Compound; Symmetry; Case; Functional; Remark; Substitution energy [eV]
ZrCo2Zn; Fm-3m; Al substituting for Co, 1 in 16; optPBE-vdW; -; 0.7
IrPt3; Pm-3m; Rh-for-Ir substitution, 1 in 8; SevenNet-l3i5 (machine-learned potential); -; -0.5
Zr2W2C3; R-3m; Hf-for-W substitution, 1 in 8; N12; doubtful: it includes the strain energy of another functional's geometry; -0.7
platinum; -; Sb substitutional, 1 in 27; r2SCAN; doubtful; -0.7
α-TeVO4; P2_1/c; In-for-vanadium substitution, 1 in 8; r2SCAN; -; 3.1
β-magnesium orthosilicate; -; Bi-for-Mg substitution (site 1 of 3), 1 in 8; PBEsol; -; 7.6
TiNb3Co8; P3m1; Sn substituting for Nb (next to 12 Co and 4 Nb), 1 in 9; r2SCAN+rVV10; doubtful: it includes the strain energy of another functional's geometry; 0.1
4H-zinc(II) sulfide; P6_3mc; C-for-S substitution (site 1 of 2), 1 in 16; PET-OMat-S (machine-learned potential); -; 5.8
enargite-type copper selenophosphate; -; Ga-for-Cu substitution (site 1 of 2), 1 in 12; r2SCAN; -; 0.7
ordered GaSe0.25S0.75; C2/m; In-for-Ga substitution (site 4 of 4), 1 in 24; r2SCAN+rVV10; -; 0.3
Pb2CdS2Se; I4/mmm; Al-for-Pb substitution, 1 in 10; PET-OMat-S (machine-learned potential); -; -0.4
Ba2CuO3; Immm; Sn-for-Cu substitution, 1 in 5; rMS-RPBEl; doubtful: it includes the strain energy of another functional's geometry; -0.2